LDA predicts that MgMn6Al2GaAs3 (P-6m2) has a magnetic moment of 0.83 μB/atom. LDA gives a (110)-oriented film of PtFe (about 8 Å thick, with Ru for the outermost Fe) a magnetic moment of 0.74 μB/atom. PBE+rVV10L predicts that the (11-20) surface of CoCu (R-3m) (7.5 Å film) has a magnetic moment of 0.85 μB/atom. rev-vdW-DF2 predicts that a free-standing 2D crystal of CdI2-type cobalt dioxide (3 layers) has a magnetic moment of 0.27 μB/atom. PBEsol predicts that titanium(III) oxyfluoride (R-3m) has a magnetic moment of 0.33 μB/atom. r²SCAN+rVV10 predicts that the (111) surface of L12 MnPt3 (Pm-3m) (6.7 Å film) has a magnetic moment of 1.24 μB/atom. PBEsol predicts that the (11-20) surface of Co3Ge2 (P-6m2) (3.9 Å film) has a magnetic moment of 0.57 μB/atom. As measured, BiFeO3 (perovskite) has a saturation moment per atom of 0.01 μB (in a saturating field, 5 K, weak ferromagnetism of canted antiferromagnet, epitaxial film, SQUID magnetometry). BLYP predicts that rhombohedral BiFeO3 (R3c) (remark: not the ground state) has a magnetic moment of 0.72 μB/atom. PBEsol gives RuCo5 (C2/m) (remark: doubtful) a magnetic moment of 1.29 μB/atom. RPBE predicts that the (110) surface of MnFe2Co (P4mm) (7.9 Å film) has a magnetic moment of 2.10 μB/atom. HSE06 gives Rb2ZnNiCl6 (P-3m1) a magnetic moment of 0.20 μB/atom. AM05 gives TiMo3C4 (P-6m2) a magnetic moment of 0.00 μB/atom. PBEsol predicts that the (010) surface of Co4SiGe (P2_1/m) (5.6 Å film) has a magnetic moment of 0.66 μB/atom. optB88-vdW predicts that Mn3FeTe4 (P-3m1) has a magnetic moment of 1.53 μB/atom. r2SCAN predicts that calcium ruthenium trioxide (I4/mcm) has a magnetic moment of 0.40 μB/atom. LDA gives a free-standing 2D crystal of NiIBr (R3m) (1 layer) a magnetic moment of 0.67 μB/atom. PBE predicts that the (0001) surface of Fe3Co2 (R-3m) (4.1 Å film) has a magnetic moment of 2.37 μB/atom. LDA predicts that a sheet of VPt3Se8 (P-3m1) (2 layers) has a magnetic moment of 0.12 μB/atom. LDA (VWN) predicts that the (110) surface of B2 MnPd (Pm-3m) (13.0 Å film) (remark: not the ground state) has a magnetic moment of 2.20 μB/atom. HSE03 gives V2TaNbO8 (Pmm2) a magnetic moment of 0.33 μB/atom. PBE predicts that LaNi4Pt (Cmmm) has a magnetic moment of 0.22 μB/atom. PBE predicts that the (100) surface of TiVO4 (I-4m2) (7.5 Å film) has a magnetic moment of 0.13 μB/atom. r2SCAN gives the (111) surface of L12 Pd3Fe (4.4 Å film) a magnetic moment of 1.07 μB/atom. PW91 gives the (0001) surface of D019 Fe3Ga (4.1 Å film) a magnetic moment of 1.86 μB/atom. In the lab, CrI3 (P3112) shows a saturation moment per atom of 0.775 μB. LDA gives chromium triiodide (P3_112) a magnetic moment of 0.75 μB/atom. rVV10 gives a free-standing 2D crystal of BiI3-type ferric chloride (2 layers) (remark: not the ground state) a magnetic moment of 1.25 μB/atom. PBEsol predicts that the (001) surface of RhCo (C2/m) (7.9 Å film) has a magnetic moment of 1.23 μB/atom. PBE predicts that VTa2NbO8 (Cmm2) has a magnetic moment of 0.28 μB/atom. r2SCAN gives D019 WCo3 a magnetic moment of 0.43 μB/atom. PBEsol predicts that TiAu2 (I4/mmm) has a magnetic moment of 0.10 μB/atom. PW91 gives a free-standing 2D crystal of CrNbSe4 a magnetic moment of 0.41 μB/atom. r2SCAN gives Pb2RuTaO6 (P4/mmm) a magnetic moment of 0.10 μB/atom.